First-principles data

formula	space group	system	theory	remark	γ_surf [J m-2]
Sc-Pt-In compound ScPt9In4	No. 194	(10-11) slab	r²SCAN	-	1.5
Cu-Al compound Cu3Al2	No. 63	(110) slab	r²SCAN	-	1.4
barium magnesium iodide (BaMgI4)	No. 88	(110) slab	r2SCAN+rVV10	-	0.3
Ba2In2O5	I4122	(114) surface	r²SCAN	may be polar	0.9
ScNbFe3Ni	R3m	(11-23) surface	r²SCAN	-	2.2
lanthanum aluminum carbide (LaAl3C3)	No. 194	(10-11) slab	r²SCAN	-	1.5
yttrium nickel oxide (Y2Ni2O7)	No. 227	(331) slab, NSP calculation	r²SCAN	may be polar	1.5
K-Ag compound K2Ag	No. 194	(10-12) slab	r2SCAN+rVV10	-	0.1